LAK gives ordered CdSe0.25S0.5Te0.25 in Cm (remark: doubtful: it includes the strain energy of another functional's geometry) a Cd4Se3Te–Cd4S3Te mixing energy (Cm endmembers as reference) of 2.025 meV per atom.